Computed values

PBEsol predicts that Au_Si in magnesium orthosilicate (Cmc2_1) (1 in 10) (remark: doubtful: the cell isn't fully relaxed) has a total magnetic moment per cell of 1 μB and a maximum site-projected spin moment of 0.379 μB.